Computed values

Formula; Symmetry; System; Functional; Remark; Result
LuScAs2O8; #119; +1.5% [001]/[100] shear strain; r2SCAN+SOC; -; calculated lowest direct band-gap energy E_dir 4.571 eV
Ba2LuBiO6; Fm-3m; -; LDA; doubtful: it includes the strain energy of another functional's geometry; formation energy per atom -2.82 eV atom⁻¹
Bi2GeO5; #36; -; WC; doubtful: it includes the strain energy of another functional's geometry; formation energy per atom -1.44 eV atom⁻¹
Sc3CoAl3Si2; #189; -; GGA-PBEsol; -; "second-order elastic constant C33 207.6 GPa; second-order elastic constant C44 113.8 GPa; highest zone-center phonon frequency of the computed cell 389.5 cm^-1; polycrystalline Poisson's ratio ν (Hill average) 0.192; longitudinal wave speed c_L in a polycrystal 7.865 km/s; polycrystalline transverse sound velocity 4.857 km/s"
Mg3BN3; #123; (001)-plane biaxial strain: +0.8%; PBEsol on HSE06 bands with spin–orbit coupling; -; "isotropically averaged electron mobility μ_e at 300 K 166.9 cm²/(V s); electron mobility at 300 K averaged over directions in the strained plane 200.1 cm²/(V s); electron mobility perpendicular to the strained plane at 300 K 100.4 cm²/(V s)"
Zr2Ti2PbSb; I4mm; -; PET-OMAD-S (machine-learned potential); -; "G_VRH 37.55 GPa; Young's modulus (Voigt–Reuss–Hill average) 101.0 GPa; second-order elastic constant C11 128.8 GPa; second-order elastic constant C12 100.5 GPa; second-order elastic constant C13 88.75 GPa; second-order elastic constant C33 172.9 GPa"
Ag2PbBr4; #12; +1.5% biaxial (010) strain at constant perpendicular cell length; HSE; doubtful: the k-points may have missed a band edge, or a crossing of bands; calculated band gap 3.47 eV
Pt2Ag5; C2/m; -; r²SCAN; without LO-TO splitting; highest phonon wavenumber at q = 0 (without LO–TO splitting) 167 cm^-1
SrZn3Al4; #123; -; PET-MAD-S 1.6 (machine-learned potential); -; bulk modulus 66 GPa
MgHgGe2As3P; #1; -; PET-OMAD-S+D3(BJ) (machine-learned potential); -; bulk modulus 64 GPa
NaGaAs; C2/m; -3% biaxial strain in the (001) plane, other dimensions held; PET-OMat-S (machine-learned potential); -; "strain-induced change in total energy 11.87 meV/atom; average in-plane stress (σ_xx + σ_yy)/2 (tensile > 0) -2.841 GPa"
Se2Br; #12; -; rVV10; -; formation energy per atom -0.18 eV atom⁻¹